* inverse spinel magnesium indium sulfide (Imma): a fit to the RPA's screening (on r2SCAN's bands) range-separation parameter μ 1.25 Å⁻¹
* monoclinic Sr3Ga2P4 (C2/c): a fit to the RPA's screening (on r2SCAN's bands) range-separation parameter μ 1.22 Å⁻¹
* monoclinic Sc2Ti2O7 (C2/m): a fit to the RPA's screening (on r2SCAN's bands) range-separation parameter μ 1.37 Å⁻¹
* CuAu-I InAlAs2: a fit to the RPA's screening (on r2SCAN's bands) range-separation parameter μ 1.17 Å⁻¹